At the DFT (PBEsol) level, Bi4In2CaBa (Imma) shows a formation energy per atom of -0.4 eV atom⁻¹.

According to r2SCAN meta-GGA, SnPb2O4 (I4/mmm) (at a pressure of 3 GPa) has an optical reflectance for 589 nm light of 21.07 %, a n at 589 nm of 2.697, an extinction coefficient at 589 nm of 0.000, a n at 193 nm of 2.144 and an extinction coefficient at 193 nm of 1.621. When SnPb2O4 (lead-tin yellow type I, P42/mbc) at ambient pressure is measured, the refractive index is 2.29 (at 589 nm).

At the DFT (PBEsol) level, Na2LiCoH6 (Fm-3m) shows an electron effective mass of 0.86 m₀.

According to r2SCAN meta-GGA, MgPbSrH6 (P3m1) (strained +1.2% in shear between [0001] and [1-100]) has an E_onset (α = 10 μm⁻¹) of 3.219 eV, an optical reflectance for 589 nm light of 22.45 %, a n at 589 nm of 2.801, an extinction coefficient at 589 nm of 0.000, a n at 193 nm of 1.461 and an extinction coefficient at 193 nm of 1.537.